DFT results

sulvanite-type Cu3TaSe4 (space group P-43m) (+2.4% uniaxial strain along [111]) was studied in r2SCAN+D3(BJ), where its hole mass (harmonic mean over directions) equals 0.642 m_e, its energy relative to the unstrained cell equals 2.148 meV/atom and its uniaxial stress, positive in tension equals 1.301 GPa.
Within GGA-PBEsol, In2GaAlS6 (space group P-6m2) is found to have a hole mass (harmonic mean over directions) of 0.801 m_e, a shear modulus (Hill average) of 30.07 GPa, a Young's modulus (Hill average) of 80.48 GPa, an elastic constant C11 of 117.0 GPa and an elastic constant C12 of 82.75 GPa.
Within GGA-PBE, LiGaF4 (space group P-43m) (remark: doubtful) is found to have a hole mass (harmonic mean over directions) of 2.716 m_e.
Within GGA-PBEsol, ZnMg$_{2}$SSe$_{2}$ (space group I-4m2) is found to have a hole mass (harmonic mean over directions) of 0.450 m_e.
Within GLLB-SC, Rb2SBr3I3 (space group R3m) is found to have a hole mass (harmonic mean over directions) of 0.923 m_e.
Within GGA-PBE, monoclinic HfO$_{2}$ (biaxially strained by +3% in the (100) plane) is found to have a hole mass (harmonic mean over directions) of 0.987 m_e, an energy relative to the unstrained cell of 24.50 meV/atom and a mean in-plane stress, positive in tension of 10.53 GPa.
Cu3NbS2O2 (space group Cmm2) was studied in GGA-PBEsol, where its hole mass (harmonic mean over directions) equals 1.277 m_e.
Al$_{2}$GaInZn$_{2}$O$_{8}$ (space group Pm) was studied in GGA-PBE (remark: doubtful), where its hole mass (harmonic mean over directions) equals 1.843 m_e.
Within GGA-PBE, NbTaO$_{5}$ (space group Pm) (biaxially strained by +2% in the (001) plane) (remark: doubtful) is found to have a hole mass (harmonic mean over directions) of 2.165 m_e.
Within GGA-PBE, NbTaLi$_{2}$O$_{6}$ (space group R3) ((0001) biaxial strain, ε$_{∥}$ = +1.5%, ε$_{⊥}$ = 0) is found to have a hole mass (harmonic mean over directions) of 2.027 m_e, an energy relative to the unstrained cell of 4.442 meV/atom and a mean in-plane stress, positive in tension of 4.470 GPa.
Li16Nb2N8O (space group R-3) (-0.8% biaxial strain in the (0001) plane) was studied in GGA-PBE (remark: doubtful), where its hole mass (harmonic mean over directions) equals 2.961 m_e.
defect chalcopyrite Al$_{2}$CdS$_{4}$ (under 6 GPa pressure) was studied in GGA-PBE (remark: doubtful), where its hole mass (harmonic mean over directions) equals 0.557 m_e.